Simulation summary

crystal, symmetry, theory, bulk modulus [GPa]
titanium monoselenide, "P-6m2, #187", DFT-PBEsol, 130
Fe3Mn13, "Amm2, #38", MEAM (force field), 141
Na2LiCoH6, P-3m1, DFT (LDA), 25
Ni3Pt2Ga, Cmmm, PET-OMat-S (machine-learned potential), 200